Q: What does PBEsol give for β-cristobalite SiO₂ (No. 122)?
A: The lowest optical phonon frequency at Γ (imaginary shown as negative) is 124.6 cm⁻¹.

Q: What does PBEsol give for cubic TaW₃ (No. 221) (at the lattice parameters of TaCo₃)?
A: The lowest optical phonon frequency at Γ (imaginary shown as negative) is 206.3 cm⁻¹.